Simulation summary

formula & space group & system & method & remark & E$_b$ to the dislocation (E$_b$ > 0 attractive), E$_F$ − E$_{VBM}$ = 0.52 eV [eV] & E$_b$ to the dislocation (E$_b$ > 0 attractive), E$_F$ − E$_{VBM}$ = 1.72 eV [eV] \\
\hline
SiC & F$\bar{4}$3m & Cu_Si at the C core of the 90° Shockley partial dislocation, Burgers vector 1/6⟨112⟩, line along ⟨110⟩, glide plane (111), core structure: glide set, with the double-period reconstruction, one defect per 12.3 Å of line & r²SCAN & this method missed its lab check in Si & 1.62 & 1.73 \\